Calculated properties

DFT-LDA gives monoclinic AlIn3N4 (Cm) (-0.75% biaxial strain in the (010) plane) a calculated smallest direct gap of 0.574 eV.

DFT (PBE) predicts that trigonal Ge5Si (P3m1) (+1.5% biaxial strain in the (11-20) plane) has a lowest optical phonon at the zone centre (negative if imaginary) of 57.22 cm⁻¹.

rigid-ion Morse (force field) gives BaSrTi2O6 (P4/mmm) (-0.8% uniaxial strain along [001]) a volume of 12 Å³ per atom.

DFT (r2SCAN) predicts that orthorhombic SnSrHf2O6 (Amm2) (remark: doubtful) has a hole mass (harmonic mean over directions) of 2.433 m_e.

PW91 predicts that hexagonal NbP (niobium monophosphide) (P63/mmc) (started as wurtzite) has an energy of formation of -0.6 eV per atom.

AM05 predicts that fcc yttrium(III) hydride (+2.4% biaxial strain in the (001) plane) has a density of states within about 0.2 eV of the Fermi level of 0.081 states/eV per atom, an energy relative to the unstrained cell of 0.762 meV/atom and a mean in-plane stress, positive in tension of 1.402 GPa.

DFT (PBEsol) gives alpha-titanium aluminium carbide 312 (-1% biaxial strain in the (0001) plane) (remark: doubtful: the average over energy may be far from the value at the Fermi level itself, and can even change the other way) a density of states within about 0.4 eV of the Fermi level of 0.330 states/eV per atom.

DFT (PBE) predicts that trigonal LaTiSbO6 (P312) (remark: without LO-TO splitting) has a top optical phonon of 644 cm⁻¹.

rev-vdW-DF2 gives monoclinic Ge8SSe7 (Pm) a mean electron mass of 0.24 electron masses.

PET-OMat-S (machine-learned potential) predicts that tetragonal RuNiAl2 (P4/mmm) (-1.5% uniaxial strain along [100]) has a volume of 13 Å³ per atom.

PBE+D3(BJ) gives trigonal Ga4TeSe2S (P3m1) (+0.5% uniaxial strain along [11-20]) a mean electron mass of 0.11 electron masses.

GLLB-SC gives tetragonal RbAgO (I4/mmm) (-0.5% biaxial strain in the (100) plane) a mean electron mass of 0.64 electron masses.